Formula & Symmetry & Case & Functional & Remark & Zn-site bond length averaged over the 8 nearest neighbours [Å] \\
\hline
ZnTe & Cmcm & cell parameters taken from MnTe & GGA-PBEsol & doubtful & 2.823 \\